Formula, Space group, Case, Theory, Remark, Result
VNbO4, I41/a, -, r²SCAN, -, formation energy -2.73 eV per atom
manganese(IV) chloride (MnCl4), P2/c, "neutral chlorine monovacancy (1-fold site), 30-atom cell, Cl-rich", LDA, doubtful: it includes the strain energy of another functional's geometry, defect formation enthalpy ΔHf 1.11 eV